| formula | space group | case | functional | remark | result |
|---|---|---|---|---|---|
| C54 TiSi2(001) / 7 atomic planes of N-terminated rock-salt TaN(111) / C54 TiSi2(001) junction | - | listed from the bottom up, matched at 3:7:3 surface cells, strained by up to 0.4%, each crystal's close-packed rows turned from the last one's by 18° then 18°, with a the shortest axis and c the longest | LAK + Landauer transport | the same calculation in r2SCAN missed its lab check on sharp joins of pure metals; an idealized interface; a layer is distorted or partly rebuilt | area-normalized resistance 7.23 fΩ m²; ⟨R⟩, average electron reflection probability 79.7 %; Landauer G/A 0.1103 ×10¹⁵ S/m² |
| S-site-doped 2H-MoS2 (P63/mmc) with an atomic ratio As/(S + As) of 1.56% (5.8×10²⁰ cm⁻³) | - | bulk layered crystal, periodic array of neutral dopants, at the undoped r2SCAN+rVV10 lattice, no spin-orbit coupling | r²SCAN on r²SCAN+rVV10 geometries | not checked against measurements | band velocity at E_F normalised to the undoped value after correction for band folding by the dopant array 0.95; spectral weight retained by the unfolded band at E_F 88 %; As character of the band at the Fermi surface 3.0 %; replaced-atom character of the undoped band at the Fermi surface 0.5 % |
| tetragonal rutile SnO2 | - | Pd-for-Sn substitution (PdSn), charge -1, spin 1/2, about C2h symmetry, nucleus: O with 1 Pd at 2.03 Å and 2 Sn at 2.05 Å, 2.03 Å from the atom with the most spin, mean of 2 alike | HSE06 hybrid DFT | - | p-orbital spin population in the atom's PAW sphere 0.008 electrons |
| the gas-phase dissociative ionization e⁻ + BBr3(thf) → BBr2(thf)⁺ + Br + 2 e⁻ | - | thf: tetrahydrofuran | CCSD(T)//ωB97X-D3(BJ) | not checked against measurements | thermochemical threshold at 0 K 9.11 eV |
| bare GaP(110) | - | etch step *GaCl + Cl2(g) → *GaCl-Cl + Cl (on 1 P), where Cl is shared with Ga (Cl2 splitting its Cl-Cl bond; once the site has reacted with 1 Cl2), 1.25 nm² cell | r²SCAN+rVV10 | the molecule first splits at other atoms; the saddle covers only a later part of the step | Ga-Cl distance at the transition state (a bond that the reaction forms) 2.81 Å; TS bond distance of the Cl–Cl bond cleaved in the reaction 3.18 Å |
| zircon-type HfSiO4 | - | F-for-O substitution next to a La-for-Hf substitution (FO–LaHf), in its lowest form at each charge | HSE06 hybrid DFT | not checked against measurements | Ω_rel for q = +1 with E_F at the valence-band maximum 18.4 Å³; trace of the relaxation volume tensor for q = +1, E_F at the CBM 22.4 Å³ |
| MoP | P-6m2 | dissolved Rh, rich limits set by the pure elements or spontaneous vacancies, ignoring other compounds | optB86b-vdW on r²SCAN geometries | the same calculation in r2SCAN missed its lab check | equilibrium activation energy for diffusion by the Mo vacancy mechanism, relative to its most stable site (Mo-rich limit) 5.81 eV; equilibrium activation energy for diffusion by the Mo vacancy mechanism, relative to its most stable site (P-rich limit) 4.44 eV |
| hydrogen adatom on the (110) face of molybdenum with a pre-existing adlayer of 1.7 2,4-pentanedionate ligands per nm² | - | 1.75 nm² cell, acac: acetylacetonate | r²SCAN+rVV10//rev-vdW-DF2 | the same calculation in rev-vdW-DF2 missed its lab check on clean surfaces; the search may have missed a lower arrangement of the layer; the clean surface's cell may differ in width | adsorption energy penalty vs. the clean surface (positive = weaker binding) -0.10 eV |
| tetragonal (P42/nmc) HfO2 with Ca on 6.25% of the cation sites and Nb on 12.5% of the cation sites | - | stress-free, one quasi-random Hf26Nb4Ca2O64 cell | DFT-LDA | not checked against measurements; the tetragonal cell is distorted, and is tetragonal only on average | smallest of the three pseudocubic lattice parameters 5.010 Å; second-longest pseudocubic lattice parameter 5.029 Å; maximum pseudocubic lattice parameter 5.117 Å |
| the gas-phase dissociation BCl2(OSiMe3) → BCl2 + OSiMe3 | - | - | CCSD(T)//ωB97X-D3(BJ) | not checked against measurements | dissociation energy at 0 K 6.56 eV |
| amorphous Ga-Zn-O with Ga:Zn = 1:1 | - | Zn atom (bonded to 4 O; 2.28 Å from the defect) at interstitial H (charge -1; as H on metal; nearest metals Zn at 1.7 Å, Zn at 1.8 Å, Zn at 2.3 Å, Zn at 2.4 Å and Zn at 2.7 Å) | LAK on r²SCAN geometries | such values missed their lab check; a learned potential made the glass; usually not the lowest form at this charge; includes a lasting rearrangement of the glass | ⁶⁷Zn NMR quadrupolar coupling parameter C_Q 12.0 MHz |
| H3PO4-mediated splitting of the Ge–O bond in the GeF3-OSi(OH)3 cluster model of germanium silicate in aqueous media | - | 3 further explicit waters, etchant at 1 mol/L, associative path | PBE0-D3(BJ)/SMD//B3LYP-D4 | this method missed its lab check | Gibbs energy of activation at 25 °C taken as the largest increase from the reactants or any preceding minimum 49.8 kJ mol⁻¹; log10 of the pseudo-first-order Eyring rate constant per bond in s⁻¹ at 25 °C and 1 mol/L etchant 4.1 |
| amorphous InGaZnO4 with 6.9 OH per nm² | - | band of the In-O stretch of O bonded to Al, Ga and In (mixed with the bend of OH bonded to Al and In; one mode per cell) at the reacting site before the step O-H* + O-AlMe2* → (O)2AlMe* + CH4 (earlier: AlMe3 monomer binds at O-H and loses Me as CH4), 1.2 nm² cell | r²SCAN+rVV10 | such values missed their lab check in r2SCAN+rVV10; one small patch, and a learned potential made the glass; noisy force constants; less sure, as it couples to atoms that were held | harmonic vibrational wavenumber ν̃ 385 1/cm |
| m-ZrO2 | - | Ni-for-Zr substitution (NiZr), net spin 1 μB at charge +1 and 2 μB at charge 0 | HSE06 hybrid DFT | the same atoms are lower as another defect; the host also self-traps holes; such barriers missed their lab check, and real ones can be far lower | classical h⁺ capture barrier (CCD curve crossing, q_initial = 0) 0.04 eV; hole capture barrier from Marcus theory (initial charge state 0) 0.04 eV |
| β-Si3N4(0001) terminated with 6.0 NH2 and 6.0 NH groups per nm² | - | reaction N-SiH2(SiH3)* + NH3 → N-SiH2(NH2)* + SiH4 (co-reactant's ligand exchange; following N-H* + Si3H8 → N-SiH2(SiH3)* + SiH4; the grafted Si is bonded to one NH of the surface), 1.50 nm² cell | HSE06-D3(BJ)//r²SCAN+rVV10 | - | calculated band gap of the thin slab before the reaction step (surface states included) 4.37 eV; pre-reaction HOMO level of the slab relative to E_vac -5.21 eV; position of the initial slab's lowest empty electronic state relative to E_vac -0.85 eV; calculated band gap E_g of the thin slab with surface states at the transition-state geometry 3.35 eV; calculated band gap of the thin slab after the reaction step (surface states included, any gas-phase product removed) 4.33 eV; highest occupied level of the slab relative to the vacuum level after the reaction and removal of any gaseous product -5.13 eV |
| amorphous In2O3 | - | O atom (neighbours In at 2.05 Å (which has 5 O), In at 2.07 Å (5 O), In at 2.09 Å (6 O)), defect-free, quenched sample 6 | LAK ΔSCF on r²SCAN geometries | not checked against measurements; a learned potential made the glass | O 1s chemical shift in binding energy, referenced to the average of all O sites in the defect-free film -0.41 eV |
| HfC | Fm-3m | Co migration by the vacancy mechanism, on C's site, paired with a vacancy of C | RPBE on r²SCAN geometries | the same calculation in r2SCAN missed its lab check; a lower path may be missing | Q at fixed vacancy concentration 2.01 eV |
| amorphous In-Ga oxide (In:Ga = 1:5) | - | Ga atom (bonded to 4 O; 3.71 Å from the defect) at an O vacancy (charge +2; the missing O was bonded to 1 In and 2 Ga; nearest metals Ga at 2.2 Å, Ga at 2.4 Å, Ga at 2.8 Å, Ga at 2.8 Å and In at 2.9 Å) | r2SCAN meta-GGA | not checked against measurements; a learned potential made the glass; without the cell's charged background, about 0.2 eV higher per unit of positive charge; with the core hole its sign may differ | Ga 1s binding energy shift in the initial-state approximation, relative to the Ga mean in the pristine film 0.24 eV; Ga 1s binding energy shift without final-state effects, relative to the same atom in the absence of the defect 0.16 eV |
| vacant As site close to the coherent, pseudomorphic In0.5Ga0.5P/GaAs(001) interface | - | 7.7 Å into the GaAs from interface 1, at a site bonded to 4 Ga | HSE06 hybrid DFT | one site in one model; this method missed its lab check; includes rebonding | 1D configuration coordinate offset ΔQ, charge states +1/-1 14.2 amu^½ Å |
| α-Al2O3 | - | F-for-O substitution next to a La-for-Al substitution (FO–LaAl), in its lowest form at each charge | DD-r²SCAN | not checked against measurements | Ω_rel for q = +1 with E_F at the valence-band maximum 19.1 Å³; trace of the relaxation volume tensor for q = +1, E_F at the CBM 27.1 Å³; slope of defect formation energy vs. (001) biaxial tensile strain, charge state +1, Fermi level at VBM -587 meV/%; strain sensitivity of the defect formation energy under [100] uniaxial tensile stress, signed minimum over orientations (q = +1, Fermi level at VBM) -216 meV/%; upper limit over orientations of the formation energy vs. tensile strain slope, uniaxial stress along [100], charge +1, Fermi energy at the valence band edge -193 meV/% |
| AlH3(N(CH3)3) adsorbed on Al/Sc-terminated Al3Sc(111) precovered with 7.7 Br per nm² | - | 1.16 nm² cell | rev-vdW-DF2 | a rough estimate, and no saddle; the path's top lies elsewhere | energy cost of forcing the molecule through the layer, with respect to the gas 0.33 eV |
| A-La2O3 | - | Hf-for-La substitution next to a Sr-for-La substitution (HfLa–SrLa), charge -2, on the O site with 4 La at 2.37 to 2.45 Å, atom: Sr with 7 O at 2.42 to 3.01 Å, part of the defect | r2SCAN meta-GGA | - | Sr Bader charge q (ground state) 1.57 e |
| amorphous In-Ga oxide (In:Ga = 1:1) | - | H atom (of a hydroxyl; nearest O at 0.976 and 1.96 Å; its O has In at 2.18 Å (which has 5 O), In at 2.18 Å (6 O), In at 2.39 Å (6 O)) at interstitial H (charge +1; as a hydroxyl; nearest metals In at 2.5 Å, In at 2.6 Å, In at 2.7 Å, Ga at 2.8 Å and Ga at 2.8 Å) | r2SCAN meta-GGA | such values missed their lab check, which had only other elements; a learned potential made the glass; includes a lasting rearrangement of the glass | nuclear quadrupole coupling constant C_Q of ²H 0.261 MHz; η_Q 0.06 |
| gas-phase dissociation BMe2(dmae) → BMe2 + dmae | - | dmae: 2-dimethylaminoethoxo | B2GP-PLYP-D3(BJ)//ωB97X-D3(BJ) | not checked against measurements | dissociation energy at 0 K 5.95 eV |